| formula | space group | functional | result |
|---|---|---|---|
| rhombohedral MgZnIn4O8 | R3m | PBEsol | elastic constant C33 219.5 GPa; elastic constant C44 49.64 GPa; Poisson's ratio (Hill average) 0.332; longitudinal speed of sound in a polycrystal 5.934 km/s; transverse speed of sound in a polycrystal 2.978 km/s; elastic Debye temperature 427.2 K |
| rhombohedral HfW2C2 | R-3m | PBEsol | elastic constant C33 520.6 GPa; elastic constant C44 167.4 GPa; Drude plasma energy (mean over directions) 6.215 eV; Drude plasma energy (in the basal plane) 6.219 eV; Drude plasma energy (along c) 6.209 eV; resistivity times mean free path, ρλ (mean over directions) 8.392 10⁻¹⁶ Ω m² |
| trigonal Be5MgS4Te2 | P3m1 | PBEsol | elastic constant C33 165.1 GPa; elastic constant C44 30.03 GPa; Poisson's ratio (Hill average) 0.267; longitudinal speed of sound in a polycrystal 6.015 km/s; transverse speed of sound in a polycrystal 3.390 km/s; elastic Debye temperature 427.8 K |
| tetragonal Ni3ZnAl2 | P4/mmm | PBEsol | elastic constant C33 201.3 GPa; elastic constant C44 125.2 GPa; Drude plasma energy (mean over directions) 6.514 eV; Drude plasma energy (in the basal plane) 6.560 eV; Drude plasma energy (along c) 6.421 eV; resistivity times mean free path, ρλ (mean over directions) 7.524 10⁻¹⁶ Ω m² |
| rhombohedral Pb5Sn3 | R3m | PBEsol | elastic constant C33 59.68 GPa; elastic constant C44 11.55 GPa; Poisson's ratio (Hill average) 0.319; longitudinal speed of sound in a polycrystal 2.636 km/s; transverse speed of sound in a polycrystal 1.360 km/s; elastic Debye temperature 133.8 K |
| Ta2NbC2Si | I4mm | PBEsol | elastic constant C33 324.1 GPa; elastic constant C44 63.90 GPa; Drude plasma energy (mean over directions) 2.865 eV; Drude plasma energy (in the basal plane) 3.482 eV; Drude plasma energy (along c) 0.603 eV; resistivity times mean free path, ρλ (mean over directions) 29.00 10⁻¹⁶ Ω m² |
| BaRuAs | P4/nmm | HSEsol | elastic constant C33 30.87 GPa; elastic constant C44 5.68 GPa; Poisson's ratio (Hill average) 0.247 |
| tetragonal Y3Ni2Ag | P4/mmm | PBEsol | elastic constant C33 135.3 GPa; elastic constant C44 34.24 GPa; Poisson's ratio (Hill average) 0.317; longitudinal speed of sound in a polycrystal 4.430 km/s; transverse speed of sound in a polycrystal 2.295 km/s; elastic Debye temperature 281.9 K |
| trigonal Co2Al3 | P-3m1 | HSE06 | elastic constant C33 312.6 GPa; elastic constant C44 75.34 GPa; Poisson's ratio (Hill average) 0.272; longitudinal speed of sound in a polycrystal 7.306 km/s; transverse speed of sound in a polycrystal 4.089 km/s; elastic Debye temperature 574.0 K |
| VGeP | I4mm | HSE06 | elastic constant C33 252.1 GPa; elastic constant C44 168.8 GPa; Poisson's ratio (Hill average) 0.142; longitudinal speed of sound in a polycrystal 7.386 km/s; transverse speed of sound in a polycrystal 4.769 km/s; elastic Debye temperature 661.4 K |
| rhombohedral PdAl | R-3m | r²SCAN | elastic constant C33 289.7 GPa; elastic constant C44 46.99 GPa; highest zone-centre vibration of the computed cell 279.7 cm⁻¹; Poisson's ratio (Hill average) 0.359; longitudinal speed of sound in a polycrystal 5.595 km/s; transverse speed of sound in a polycrystal 2.624 km/s |
| tetragonal Mg2Y3Hf | P4/mmm | PBEsol | elastic constant C33 62.73 GPa; elastic constant C44 43.39 GPa; Poisson's ratio (Hill average) 0.262; longitudinal speed of sound in a polycrystal 4.028 km/s; transverse speed of sound in a polycrystal 2.286 km/s; elastic Debye temperature 254.2 K |
| hexagonal Zr3Cu2AuAl3 | P-62m | PBEsol | elastic constant C33 205.4 GPa; elastic constant C44 96.96 GPa; Poisson's ratio (Hill average) 0.272; longitudinal speed of sound in a polycrystal 5.617 km/s; transverse speed of sound in a polycrystal 3.145 km/s; elastic Debye temperature 406.1 K |
| trigonal Hf2Se3Te | P3m1 | HSE06+D3(BJ) | elastic constant C33 59.93 GPa; elastic constant C44 19.47 GPa; Poisson's ratio (Hill average) 0.196 |
| trigonal BaCaZn2Sn2 | P-3m1 | HSE06 | elastic constant C33 41.46 GPa; elastic constant C44 31.37 GPa; Poisson's ratio (Hill average) 0.186; longitudinal speed of sound in a polycrystal 3.900 km/s; transverse speed of sound in a polycrystal 2.421 km/s; elastic Debye temperature 261.0 K |
| trigonal Ba2SrAs2 | P-3m1 | PBEsol | elastic constant C33 46.61 GPa; elastic constant C44 19.08 GPa; Poisson's ratio (Hill average) 0.327; longitudinal speed of sound in a polycrystal 3.267 km/s; transverse speed of sound in a polycrystal 1.656 km/s; elastic Debye temperature 168.6 K |